phosphosilicate glass with one P to eight Si (modelled as Si32P4O74), reaction P-O + HCl → P-Cl + H-O of one molecule with one P-O bond, at one 1.57 Å bond picked as typical, with the attacked P bonded to 4 O, and the leaving O to 1 P and 1 Si at an angle of 134° to the bond, before the molecule comes by r2SCAN+rVV10 (remark: the glass is a bond-switching model) => net atomic charge on the attacked P (Bader) 3.77 e, partial charge (Bader) on the leaving O -1.59 e